According to r2SCAN+rVV10, the reaction Si2H6(g) → SiH3* + SiH3* (dissociative adsorption; SiH3 goes to the Sb atom and SiH3 to the Ga atom) at two bonded surface atoms (bare Ga and bare Sb) on clean GaSb (110) (cell cross-section 1.58 nm² parallel to the surface) has a d(Si–Sb) at the TS (bond formed) of 2.68 angstrom, a d(Si–Ga) at the TS (bond formed) of 2.65 angstrom, a d(Si–Si) at the TS (bond cleaved) of 2.71 angstrom and a lower-bound estimate of the transition structure's imaginary frequency of 159 1/cm.